amorphous InGaZnO4 with a low mass density of 4.75 g cm⁻³, Zn atom (bonded to 4 O at 1.92 to 2.00 Å), pristine, quenched model 4 | HSE06 on r2SCAN geometries (remark: such values missed their lab check; a learned potential made the glass) | C_Q (e²qQ/h) of ⁶⁷Zn -19.5 MHz